Simulation summary

Q: What does a mean-field microkinetic model on r2SCAN+rVV10//rev-vdW-DF2 (worse than guessing on published processes) give for Rh thermal ALD on Rh(111) with RhH(PF₃)₄ as the precursor and CH₃OH as the co-reactant (doses: 10 Pa for 2 s then 100 Pa for 10 s, with 5 s purges) (remark: this model missed its lab check; the slab's lower magnetic state isn't used; self-limited growth, with solid C favoured; the precursor alone deposits more if its residues can form a compound; growth that counts as self-limited may still rise with the dose)?
A: The net areal density of Rh atoms added per cycle at 200 °C is 21 atoms/nm².